compound  symmetry  theory  result
SrCaPd2  Amm2  r2SCAN  absorptive part of the interband relative permittivity at 3 eV 7.6; absorptive part of the interband relative permittivity at 5 eV 4.2
Ta₄InC₂As  P6̄m2  r2SCAN  absorptive part of the interband relative permittivity at 3 eV 16; absorptive part of the interband relative permittivity at 5 eV 12
LaScNi₂P₂  P3̄m1  r2SCAN  absorptive part of the interband relative permittivity at 0.5 eV 26; absorptive part of the interband relative permittivity at 0.75 eV 19; absorptive part of the interband relative permittivity at 1 eV 23; absorptive part of the interband relative permittivity at 1.25 eV 19; absorptive part of the interband relative permittivity at 1.5 eV 18; absorptive part of the interband relative permittivity at 2 eV 13
TaRhCu  Imm2  r2SCAN  absorptive part of the interband relative permittivity at 3 eV 23; absorptive part of the interband relative permittivity at 5 eV 13
Ca₅Pd₂Pt  I4/mcm  r2SCAN  absorptive part of the interband relative permittivity at 3 eV 6.3; absorptive part of the interband relative permittivity at 5 eV 4.1
Mg₁₇Ga₁₂  I4̄3m  r2SCAN  absorptive part of the interband relative permittivity at 3 eV 8.5; absorptive part of the interband relative permittivity at 5 eV 1.7
Zr₄PdPt  P4/mcc  r2SCAN  absorptive part of the interband relative permittivity at 0.5 eV 128; absorptive part of the interband relative permittivity at 0.75 eV 76; absorptive part of the interband relative permittivity at 1 eV 53; absorptive part of the interband relative permittivity at 1.25 eV 40; absorptive part of the interband relative permittivity at 1.5 eV 31; absorptive part of the interband relative permittivity at 2 eV 21
Mg2Zr3Rh3  P63/mcm  r2SCAN  absorptive part of the interband relative permittivity at 3 eV 14; absorptive part of the interband relative permittivity at 5 eV 8.9
MnFeSi₄  P4/mmm  r2SCAN  absorptive part of the interband relative permittivity at 0.5 eV 26; absorptive part of the interband relative permittivity at 0.75 eV 16; absorptive part of the interband relative permittivity at 1 eV 11; absorptive part of the interband relative permittivity at 1.25 eV 9.2; absorptive part of the interband relative permittivity at 1.5 eV 8.5; absorptive part of the interband relative permittivity at 2 eV 14
AgMnO3  Im-3  r2SCAN+U  absorptive part of the interband relative permittivity at 0.5 eV 8.4; absorptive part of the interband relative permittivity at 0.75 eV 15; absorptive part of the interband relative permittivity at 1 eV 8.5; absorptive part of the interband relative permittivity at 1.25 eV 7.6; absorptive part of the interband relative permittivity at 1.5 eV 5.4; absorptive part of the interband relative permittivity at 2 eV 5.5
YZrRuIr  F4̄3m  r2SCAN  absorptive part of the interband relative permittivity at 0.5 eV 79; absorptive part of the interband relative permittivity at 0.75 eV 52; absorptive part of the interband relative permittivity at 1 eV 47; absorptive part of the interband relative permittivity at 1.25 eV 41; absorptive part of the interband relative permittivity at 1.5 eV 27; absorptive part of the interband relative permittivity at 2 eV 15
Er₂ReC₂  Pnma  r2SCAN  absorptive part of the interband relative permittivity at 3 eV 12; absorptive part of the interband relative permittivity at 5 eV 6.7
BaSr₇Nb₈O₂₄  Pm3̄m  r2SCAN  absorptive part of the interband relative permittivity at 3 eV 0.71; absorptive part of the interband relative permittivity at 5 eV 1.4
CoIrGaAl  F-43m  r2SCAN  absorptive part of the interband relative permittivity at 0.5 eV 33; absorptive part of the interband relative permittivity at 0.75 eV 21; absorptive part of the interband relative permittivity at 1 eV 20; absorptive part of the interband relative permittivity at 1.25 eV 19; absorptive part of the interband relative permittivity at 1.5 eV 23; absorptive part of the interband relative permittivity at 2 eV 19
Pd8Ga2Al  C2/m  r2SCAN  absorptive part of the interband relative permittivity at 3 eV 10; absorptive part of the interband relative permittivity at 5 eV 5.9
Sr₄Au₉Al₁₃  P6̄m2  r2SCAN  absorptive part of the interband relative permittivity at 0.5 eV 134; absorptive part of the interband relative permittivity at 0.75 eV 71; absorptive part of the interband relative permittivity at 1 eV 40; absorptive part of the interband relative permittivity at 1.25 eV 29; absorptive part of the interband relative permittivity at 1.5 eV 19; absorptive part of the interband relative permittivity at 2 eV 12